Computed values

crystal, space group, case, method, formation energy E_f [eV]
Na4CuAgSb2, Pmma, "neutral silver vacancy, Ag-rich conditions", r2SCAN+rVV10, 1.0
Ag4PbMg13In2Te20, P1, "neutral silver vacancy, Ag-rich conditions", r2SCAN+rVV10, 0.1
NaScSe2, R-3m, "neutral scandium vacancy, Sc-rich conditions", r²SCAN, 8.2
Ba8HfIr4Ta3O24, Pm-3m, "neutral oxygen vacancy, O-rich conditions", r²SCAN, 4.3
NiWN2, P63/mmc, "neutral N vacancy, N-rich", r²SCAN, 2.1
SrGeTeO6, P312, "neutral oxygen vacancy, O-rich conditions", r²SCAN, 3.1
CaBe8N6, C2/m, "neutral nitrogen vacancy, N-rich conditions", r²SCAN, 5.4
CdMn12Al7Si11O44(AsO4), P1, "neutral oxygen vacancy, O-rich conditions", r2SCAN+U, 1.9
CaMnSiO5, C2/c, "neutral O vacancy, O-rich", B3LYP, 1.6
W4SiTe8, F-43m, "neutral tellurium vacancy, Te-rich conditions", r2SCAN+rVV10, 2.8
Li2TiN2, P42/nmc, "neutral nitrogen vacancy, N-rich conditions", r²SCAN, 4.1
Tm15Co20Ni13, F-43m, "neutral Ni vacancy, Ni-rich", r²SCAN, -0.1
Zn3WN4, Pmn21, "neutral Zn vacancy, Zn-rich", r²SCAN, 4.9
HfAl4C4, P-3m1, "neutral carbon vacancy, C-rich conditions", r²SCAN, 1.0
NaBa12Ag6, Im-3, "neutral sodium vacancy, Na-rich conditions", r²SCAN, 0.7
Sc5O6, C2/m, "neutral O vacancy, O-rich", r²SCAN, 6.9